{"compound": "amorphous HfO2 loaded with 0.8 nm⁻² HF, starting from the bare surface", "system": "recoil ejection of HfF from the surface, outward normal recoil of the entire HfF group, E = 27.29 eV (5 Hf-O bonds to the substrate, Hf depth 2.00 Å from the topmost atom), 1.19 nm² lateral cell, 0 K, 1 trajectory, ejected fragment = kicked atoms + ligands carried along − any that split off", "method": "r2SCAN molecular dynamics", "remark": "a learned potential made the glass", "peak binding force on the escaping fragment [eV/Å]": 8.26, "elevation gain of the outgoing fragment where the pull-back force peaks [Å]": 1.88}